{"compound": "LiCa4P3N6", "space_group": "No. 229", "method": "hybrid DFT (HSE06)", "remark": "without LO-TO splitting", "top optical phonon [cm⁻¹]": 1238}
{"compound": "Mn2CoGa", "space_group": "No. 216", "system": "(001) plane strained biaxially by +3.6%", "method": "DFT-PBEsol", "remark": "doubtful; without LO-TO splitting", "top optical phonon [cm⁻¹]": 278}
{"compound": "HgZnSeS", "space_group": "No. 9", "system": "+2.4% [010] uniaxial strain", "method": "DFT (r2SCAN)", "remark": "without LO-TO splitting", "top optical phonon [cm⁻¹]": 301}
{"compound": "CrB-type NbB", "space_group": "Cmcm", "system": "+0.8% biaxial strain in the (001) plane", "method": "DFT-PBEsol", "remark": "without LO-TO splitting", "top optical phonon [cm⁻¹]": 630}